The etch step (*Si)SiI3 → *SiI + SiI2(g) (SiI2 leaving; once the site has reacted with 2 HI) on H-terminated Si(100)-(2×1) (one H per dimer atom) (1.18 nm² slab model) was studied in HSE06-D3(BJ)//r²SCAN+rVV10 (remark: r2SCAN+rVV10 missed its lab check on barriers; may include the relief of strain in an etched pit), where its Ea,rev (from adsorbed products) equals 0.24 eV.